Calculated properties

Calculations on a complex of B on a lattice site and Sb on a lattice site (B<sub>Ge</sub>–Sb<sub>Ge</sub>) in diamond-cubic germanium with HSE yield a binding energy (positive if they attract) (Fermi level at the valence band's top) of 0.40 eV, a binding energy (positive if they attract) (Fermi level at mid-gap) of 0.40 eV, a binding energy (positive if they attract) (Fermi level at the conduction band's bottom) of 0.40 eV and a binding energy (positive if they attract) (between neutral defects) of 1.15 eV.